First-principles data

[PBEsol] Al1 Cu2 Mg8 Zn1 (P422), +0.5% uniaxial strain along [001]: DOS within ~0.4 eV of EF = 0.365 states/eV per atom, strain energy per atom = 0.069 meV atom⁻¹, stress along the uniaxial loading direction (positive for tension) = 0.427 GPa
[HSE06] Cu4 Pd1 Sr1 (F4̄3m) (remark: doubtful: it includes the strain energy of another functional's geometry): E_f = -0.1 eV per atom
[PBEsol] Mg2PtAg (P4/mmm): mean atomic volume = 17 A^3/atom
[r²SCAN] Li2O (Fm-3m), +2.4% biaxial strain in the (110) plane: calculated lowest direct bandgap = 5.831 eV
[r²SCAN] L11 PtAg (R3̄m): mean atomic volume = 16 A^3/atom
[PBEsol+SOC] C1 Ge1 Si1 Sn1 (P3m1): DOS within ~0.2 eV of EF = 0.064 states/eV per atom
[PBEsol] Ag1 Au2 Ga2 (P3̄m1): E_f = -0.2 eV per atom
[r²SCAN] Cu2 In3 La1 (P6/mmm): single-crystal elastic constant C33 = 142.1 GPa, single-crystal elastic constant C44 = 48.15 GPa, Poisson's ratio (Voigt–Reuss–Hill average) = 0.274, polycrystalline longitudinal sound velocity = 4.115 km/s, transverse acoustic velocity vT in polycrystalline form = 2.297 km/s, ΘD (elastic) = 274.4 K